Q: What does r2SCAN meta-GGA give for TlCuSe2 in I-42d?
A: The shear modulus (Hill average) is 19.46 GPa, the Young's modulus (Hill average) is 51.27 GPa, the elastic constant C11 is 69.37 GPa, the elastic constant C12 is 47.73 GPa, the elastic constant C13 is 37.09 GPa and the elastic constant C33 is 50.69 GPa.

Q: What does PET-OMAD-S (machine-learned potential) give for tetragonal VLaO4?
A: The shear modulus (Hill average) is 30.03 GPa, the Young's modulus (Hill average) is 77.24 GPa, the elastic constant C11 is 104.0 GPa, the elastic constant C12 is 4.02 GPa, the elastic constant C13 is 44.31 GPa and the elastic constant C33 is 208.0 GPa.

Task: estimate the SevenNet-0+D3(BJ) (machine-learned potential) result for InPO4 in C2221.
Answer: shear modulus (Hill average) 9.63 GPa, Young's modulus (Hill average) 23.89 GPa, energy relative to the I41/amd structure 91.63 meV/atom, Poisson's ratio (Hill average) 0.240, longitudinal speed of sound in a polycrystal 2.707 km/s and transverse speed of sound in a polycrystal 1.583 km/s

Q: What does rVV10 give for Pb3CaTe2Br4 in Pm?
A: The shear modulus (Hill average) is 11.22 GPa, the Young's modulus (Hill average) is 28.99 GPa, the highest zone-centre vibration of the computed cell is 185.1 cm⁻¹, the energy of mixing from Pb2TeBr2 and Ca2TeBr2 in the R-3m structure is -0.188 meV/atom and the Poisson's ratio (Hill average) is 0.291.

Task: estimate the Stillinger-Weber (force field) result for Zn4SSeTe2 in Cm.
Answer: shear modulus (Hill average) 34.56 GPa, Young's modulus (Hill average) 91.48 GPa, Poisson's ratio (Hill average) 0.324, longitudinal speed of sound in a polycrystal 5.036 km/s, transverse speed of sound in a polycrystal 2.572 km/s and elastic Debye temperature 293.6 K

Q: What does SevenNet-0 (machine-learned potential) give for Ir3CoTi2 in R-3m?
A: The shear modulus (Hill average) is 64.20 GPa, the Young's modulus (Hill average) is 176.7 GPa, the elastic constant C11 is 321.6 GPa, the elastic constant C12 is 185.3 GPa, the elastic constant C13 is 186.0 GPa and the elastic constant C33 is 398.8 GPa.

Task: estimate the PET-OMat-S (machine-learned potential) result for GaAl5P5As in Cm.
Answer: shear modulus (Hill average) 45.90 GPa, Young's modulus (Hill average) 115.3 GPa, Poisson's ratio (Hill average) 0.256, Vickers hardness (empirical estimate) 6.930 GPa, longitudinal speed of sound in a polycrystal 7.038 km/s and transverse speed of sound in a polycrystal 4.032 km/s

Task: estimate the GGA-PBEsol result for ScSr2PO6 in Fm-3m.
Answer: shear modulus (Hill average) 120.1 GPa, Young's modulus (Hill average) 296.1 GPa, Poisson's ratio (Hill average) 0.233, longitudinal speed of sound in a polycrystal 8.096 km/s and transverse speed of sound in a polycrystal 4.780 km/s

Task: estimate the Stillinger-Weber (force field) result for Hg3ZnTeSe3 in Cm.
Answer: shear modulus (Hill average) 20.41 GPa, Young's modulus (Hill average) 54.37 GPa, Poisson's ratio (Hill average) 0.332, longitudinal speed of sound in a polycrystal 3.261 km/s, transverse speed of sound in a polycrystal 1.635 km/s and elastic Debye temperature 179.7 K

Task: estimate the GGA-PBEsol result for V2ScLuO8 in I-4.
Answer: shear modulus (Hill average) 55.59 GPa, Young's modulus (Hill average) 150.1 GPa, highest zone-centre vibration of the computed cell 823.7 cm⁻¹, energy of mixing from LuVO4 and ScVO4 in the I41/a structure 5.741 meV/atom, Poisson's ratio (Hill average) 0.350 and longitudinal speed of sound in a polycrystal 6.442 km/s

Task: estimate the HSE12s result for Sr2RuAlO6 in Fm-3m (remark: not the ground state).
Answer: shear modulus (Hill average) 121.3 GPa, Young's modulus (Hill average) 302.1 GPa, elastic constant C11 333.6 GPa, elastic constant C12 129.7 GPa, elastic constant C44 136.2 GPa and largest spin moment on one atom 1.863 μB

Q: What does EAM (force field) give for Ta5Cu in Cmmm?
A: The shear modulus (Hill average) is 54.83 GPa, the Young's modulus (Hill average) is 147.4 GPa, the Poisson's ratio (Hill average) is 0.344, the longitudinal speed of sound in a polycrystal is 3.833 km/s, the transverse speed of sound in a polycrystal is 1.868 km/s and the elastic Debye temperature is 242.7 K.